At the DFT (PBE) level, the (101̄0) surface plane of NbMnP₂ [P3̄m1] (5.7 Å thick film) shows a mean density of states in a window of roughly ±0.2 eV centred on E_F of 0.633 states/eV per atom, an electron spin polarization in an energy window around E_F of -22.35 % and a max. atomic spin moment m_s of 2.920 μ_B.